Calculated properties

Formula, System, Theory, Remark, CQ(⁹¹Zr) [MHz], net unpaired spin inside the atomic Voronoi polyhedron [electrons]
m-ZrO2, "Cl on the O site paired with F in an interstitial position, charge +1, spin 1/2, on the O site with 3 Zr at a mean 2.09 Å, about C1 symmetry, nucleus: Zr with 7 O at 2.06 to 2.26 Å, 2.26 Å from the atom with the most spin", DD-PBE0 on HSE06 geometries, this charge is never the stable one, -19.4, -0.006